{"compound": "gaseous Al(SiMe3)Cl", "system": "name: chloro(trimethylsilyl)aluminium", "method": "CCSD(T)//ωB97X-D3(BJ)", "remark": "not checked against measurements", "IE_v [eV]": 6.97, "adiabatic ionization energy (rearranged cation) [eV]": 6.00, "vertical first electron affinity [eV]": 1.16, "adiabatic electron affinity EA_ad [eV]": 1.62, "VDE (anion) [eV]": 1.96}
{"compound": "gaseous CH2F2", "system": "name: difluoromethane", "method": "CCSD(T)//ωB97X-D3(BJ)", "IE_v [eV]": 13.50, "adiabatic ionization potential [eV]": 12.70}
{"compound": "gaseous SiEtCl3", "system": "name: trichloro(ethyl)silane", "method": "CCSD(T)//ωB97X-D3(BJ)", "remark": "not checked against measurements", "IE_v [eV]": 11.27, "adiabatic ionization potential [eV]": 10.24, "VDE (anion) [eV]": 2.44}
{"compound": "gaseous NiCl2(PH3)", "system": "name: dichloro(phosphine)nickel", "method": "r²SCAN-D4//ωB97X-D3(BJ)", "remark": "not checked against measurements", "IE_v [eV]": 9.12, "adiabatic ionization potential [eV]": 8.72, "vertical first electron affinity [eV]": 2.15, "adiabatic electron affinity EA_ad [eV]": 2.44, "VDE (anion) [eV]": 2.68}
{"compound": "gaseous In(NMe2)", "system": "name: (dimethylamido)indium", "method": "CCSD(T)//ωB97X-D3(BJ)", "remark": "not checked against measurements", "IE_v [eV]": 7.48, "adiabatic ionization potential [eV]": 6.95, "vertical first electron affinity [eV]": 0.06}
{"compound": "gaseous Nb(SiH3)F4", "system": "name: tetrafluoro(silyl)niobium", "method": "ωB97M-V//ωB97X-D3(BJ)", "remark": "not checked against measurements", "IE_v [eV]": 10.38, "adiabatic ionization energy (rearranged cation) [eV]": 7.76, "vertical first electron affinity [eV]": 1.32, "adiabatic electron affinity EA_ad [eV]": 2.18, "VDE (anion) [eV]": 2.81}
{"compound": "gaseous Ru(MeCp)(dmpd)", "system": "name: (2,4-dimethylpentadienyl)(methylcyclopentadienyl)ruthenium", "method": "B2GP-PLYP-D3(BJ)//ωB97X-D3(BJ)", "remark": "not checked against measurements", "IE_v [eV]": 7.16, "adiabatic ionization potential [eV]": 6.68}
{"compound": "gaseous BH3(CO)", "system": "name: carbonyltrihydridoboron", "method": "r²SCAN-D4//ωB97X-D3(BJ)", "remark": "not checked against measurements", "IE_v [eV]": 12.09, "adiabatic ionization energy (rearranged cation) [eV]": 10.43, "adiabatic electron affinity EA_ad [eV]": 0.17, "VDE (anion) [eV]": 1.35}
{"compound": "gaseous FeMe2", "system": "name: dimethyliron", "method": "r²SCAN-D4//ωB97X-D3(BJ)", "remark": "not checked against measurements", "IE_v [eV]": 8.49, "adiabatic ionization potential [eV]": 7.42, "vertical first electron affinity [eV]": 1.10, "adiabatic electron affinity EA_ad [eV]": 1.15, "VDE (anion) [eV]": 1.13}
{"compound": "gaseous W(CO)2(PH3)", "system": "name: dicarbonyl(phosphine)tungsten", "method": "B2GP-PLYP-D3(BJ)//ωB97X-D3(BJ)", "remark": "not checked against measurements", "IE_v [eV]": 7.43, "vertical first electron affinity [eV]": 1.39, "adiabatic electron affinity EA_ad [eV]": 1.49, "VDE (anion) [eV]": 1.51}
{"compound": "gaseous AgI", "system": "name: silver monoiodide", "method": "ωB97M-V//ωB97X-D3(BJ)", "remark": "includes a large, rough spin-orbit shift", "IE_v [eV]": 8.57}
{"compound": "gaseous AsO2", "system": "name: arsenic dioxide", "method": "B2GP-PLYP-D3(BJ)//ωB97X-D3(BJ)", "remark": "not checked against measurements", "IE_v [eV]": 11.87, "adiabatic ionization potential [eV]": 10.74, "vertical first electron affinity [eV]": 3.27, "adiabatic electron affinity EA_ad [eV]": 3.51, "VDE (anion) [eV]": 3.67}